DFT results

InAl₄Sb₅ in Imm2, no. 44 by mTASK -> harmonic mean of the directional hole effective masses 0.240 m₀
Ag₂PbGeCl₆ in R3, no. 146 by PBEsol (remark: doubtful: two programs disagree under PBEsol) -> harmonic mean of the directional hole effective masses 2.027 m₀
RbPS₂ in Cc, no. 9 by MS2 (remark: doubtful) -> harmonic mean of the directional hole effective masses 1.822 m₀
BaHSI in P6₃mc, no. 186 by WC (remark: doubtful) -> harmonic mean of the directional hole effective masses 2.496 m₀
Zn2SnGePAs3 in P1 by PBEsol (remark: doubtful: the gap is so narrow that the bands may be inverted) -> harmonic mean of the directional hole effective masses 0.065 m₀
CsRbKAt₃ in C2/m, no. 12 by optB88-vdW -> harmonic mean of the directional hole effective masses 0.917 m₀, ΔH_mix relative to CsK₂At₃ (P3̄m1) and CsRb₂At₃ (P3̄m1) 2.139 meV per atom
W₄SeS₃Te₄ in Cm, no. 8 by r2SCAN+D3(BJ) -> harmonic mean of the directional hole effective masses 1.164 m₀, frequency of the highest optical mode at Γ in the computed cell 388.4 cm-1, ΔH_mix relative to WSeTe (Pm) and WSTe (Pm) 2.678 meV per atom
Cs3KAu2AsP in Pm by r²SCAN -> harmonic mean of the directional hole effective masses 1.342 m₀, frequency of the highest optical mode at Γ in the computed cell 290.0 cm-1, ΔH_mix relative to Cs₃KAu₂P₂ (Pm) and Cs₃KAu₂As₂ (Pm) 2.498 meV per atom
CaSn₂Te₃ in P3̄m1, no. 164 by BLYP -> harmonic mean of the directional hole effective masses 0.157 m₀
BaLi₂Se₂ in I4/mmm, no. 139 by r²SCAN -> harmonic mean of the directional hole effective masses 0.641 m₀
K2AuAs in Cmcm by r2SCAN+rVV10 (remark: doubtful) -> harmonic mean of the directional hole effective masses 1.569 m₀
Be₄Zn₄S₇Se in P3m1, no. 156 by PBEsol -> harmonic mean of the directional hole effective masses 0.554 m₀, polycrystalline shear modulus in the Voigt-Reuss-Hill approximation 43.78 GPa, polycrystalline Young's modulus (Hill) 111.9 GPa, single-crystal elastic constant C11 140.9 GPa, single-crystal elastic constant C12 56.47 GPa
Al7P4Sb2As in P1 by r²SCAN -> harmonic mean of the directional hole effective masses 0.389 m₀, frequency of the highest optical mode at Γ in the computed cell 424.2 cm-1, ΔH_mix relative to Al₇P₄Sb₃ (R3) and Al₇P₄As₃ (R3) 5.619 meV per atom
Cs2BaCaZnSe4 in Cm by PBEsol (remark: doubtful) -> harmonic mean of the directional hole effective masses 1.174 m₀
RbK4CuO2Se in P4/mmm by PBEsol (remark: doubtful) -> harmonic mean of the directional hole effective masses 3.092 m₀
Al2S2Te in C2/m by HSE06+D3(BJ) -> harmonic mean of the directional hole effective masses 0.348 m₀, polycrystalline shear modulus in the Voigt-Reuss-Hill approximation 20.74 GPa, polycrystalline Young's modulus (Hill) 52.95 GPa, frequency of the highest optical mode at Γ in the computed cell 495.8 cm-1, Voigt-Reuss-Hill Poisson ratio ν_VRH 0.277
Mg₃HgS₄ in Cmmm, no. 65 by WC (remark: doubtful: the gap is so narrow that the bands may be inverted) -> harmonic mean of the directional hole effective masses 0.458 m₀
RaAs₂O₆ in P3̄1m, no. 162 by TASK -> harmonic mean of the directional hole effective masses 2.177 m₀
Sc₂In₂Ga₃N₇ in R3m, no. 160 by PBEsol -> harmonic mean of the directional hole effective masses 0.568 m₀
Ga₈TeSe₇ in P3m1, no. 156 by PBEsol+D3 -> harmonic mean of the directional hole effective masses 0.267 m₀
K₂BaSrI₆ in C2/m, no. 12 by MS-B86bl -> harmonic mean of the directional hole effective masses 1.393 m₀
AuAlS₂ in R3̄m, no. 166 by r2SCAN+D4 -> harmonic mean of the directional hole effective masses 0.618 m₀
MgGa₂Se₂Te₂ in C2, no. 5 by PBEsol -> harmonic mean of the directional hole effective masses 0.268 m₀, polycrystalline shear modulus in the Voigt-Reuss-Hill approximation 17.22 GPa, polycrystalline Young's modulus (Hill) 43.99 GPa, frequency of the highest optical mode at Γ in the computed cell 266.2 cm-1, Voigt-Reuss-Hill Poisson ratio ν_VRH 0.277, vL (polycrystal) 3.393 km/s
NaSnH in P2₁/m, no. 11 by HLE17 -> harmonic mean of the directional hole effective masses 0.168 m₀
CaMgSi2N4 in I-4 by r²SCAN (remark: doubtful) -> harmonic mean of the directional hole effective masses 1.906 m₀
K2Li2SSe in P4mm by mTASK (remark: doubtful) -> harmonic mean of the directional hole effective masses 1.428 m₀
MgCd₂HgSe₄ in P3m1, no. 156 by r²SCAN -> harmonic mean of the directional hole effective masses 0.230 m₀
Ti₂Rh₂BiAs in P4̄m2, no. 115 by r2SCAN+D3(BJ) -> harmonic mean of the directional hole effective masses 0.563 m₀
Cs₄KF₅ in I4, no. 79 by HSE06 (remark: doubtful) -> harmonic mean of the directional hole effective masses 1.906 m₀
Sr₂Al₂O₅ in C2/m, no. 12 by r²SCAN (remark: doubtful) -> harmonic mean of the directional hole effective masses 2.171 m₀
CuAl₃As₂Se₂ in P4̄m2, no. 115 by v2-sregTM -> harmonic mean of the directional hole effective masses 0.498 m₀
KLi₂Sb in Amm2, no. 38 by LDA (remark: doubtful) -> harmonic mean of the directional hole effective masses 0.412 m₀